Simulation summary

rhombohedral Mo$_2$Sb$_2$O$_{11}$ (R$\bar{3}$m)
functional: r²SCAN+rVV10
NN Mo–O separation: 1.70 angstrom
NN Sb–O separation: 1.89 angstrom

tetragonal cesium rubidium plutonium oxide (Cs$_4$RbPu$_3$O$_{12}$) (I4/mmm)
functional: DFT-r2SCAN
NN Pu–O separation: 1.81 angstrom
NN Rb–O separation: 2.65 angstrom
NN Cs–O separation: 3.17 angstrom

monoclinic cerium uranium plutonium phosphide (Ce$_2$UPu$_3$P$_6$) (C2/m)
functional: DFT-r2SCAN
NN Pu–P separation: 2.86 angstrom
NN U–P separation: 2.86 angstrom
NN Ce–P separation: 2.90 angstrom

monoclinic vanadium(III) fluoride (C2/c)
functional: r²SCAN+U
NN V–F separation: 1.91 angstrom

hexagonal magnesium iridium antimonide (Mg$_2$IrSb) (P6$_3$/mmc)
functional: DFT-r2SCAN
NN Ir–Sb separation: 2.63 angstrom
NN Mg–Ir separation: 2.77 angstrom

C18H14F6N2 (P21/c)
functional: r²SCAN+rVV10
NN C–H separation: 1.08 angstrom
NN C–N separation: 1.28 angstrom
NN C–F separation: 1.35 angstrom
shortest C–C bond length: 1.39 angstrom

tetragonal intermetallic SrAgBi$_2$ (I4/mmm)
functional: r²SCAN+rVV10
NN Ag–Bi separation: 2.93 angstrom
shortest Bi–Bi bond length: 3.32 angstrom
NN Sr–Bi separation: 3.42 angstrom

monoclinic yttrium(III) telluride (C2/m)
functional: r²SCAN+rVV10
NN Y–Te separation: 3.05 angstrom

monoclinic rubidium lead cerium bromide (RbPb$_2$CeBr$_8$) (P2/m)
functional: r²SCAN+U
NN Ce–Br separation: 2.91 angstrom
NN Pb–Br separation: 2.96 angstrom
NN Rb–Br separation: 3.33 angstrom

rhombohedral intermetallic La$_2$NiAl (R3m)
functional: DFT-r2SCAN
NN Ni–Al separation: 2.58 angstrom
NN La–Ni separation: 3.02 angstrom
NN La–Al separation: 3.06 angstrom

tetragonal intermetallic Ca$_2$Ni$_4$InSn$_3$ (P$\bar{4}$m2)
functional: DFT-r2SCAN
NN Ni–Sn separation: 2.49 angstrom
NN Ni–In separation: 2.58 angstrom
NN Ca–Ni separation: 3.28 angstrom

tetragonal intermetallic CaY$_2$Mg (P4mm)
functional: DFT-r2SCAN
NN Y–Mg separation: 3.35 angstrom
NN Ca–Mg separation: 3.45 angstrom
shortest Y–Y bond length: 3.55 angstrom

monoclinic RbCu$_2$(CN)$_3$·H$_2$O (P2$_1$/c)
functional: r²SCAN+rVV10
NN O–H separation: 0.97 angstrom
NN C–N separation: 1.17 angstrom
NN Cu–C separation: 1.86 angstrom
NN Rb–O separation: 2.89 angstrom

rhombohedral sodium silver zinc fluoride (Na$_3$Ag$_3$ZnF$_8$) (R$\bar{3}$m)
functional: DFT-r2SCAN
NN Zn–F separation: 2.04 angstrom
NN Na–F separation: 2.25 angstrom
NN Ag–F separation: 2.48 angstrom

tetragonal intermetallic Sr$_2$Ga$_3$Al$_4$Sn (P$\bar{4}$m2)
functional: DFT-r2SCAN
NN Ga–Al separation: 2.53 angstrom
NN Al–Sn separation: 2.73 angstrom
NN Sr–Al separation: 3.46 angstrom

NaLiTl2Cl4 (Imma)
functional: r²SCAN+rVV10
NN Li–Cl separation: 2.69 angstrom
NN Na–Cl separation: 2.80 angstrom
NN Tl–Cl separation: 3.10 angstrom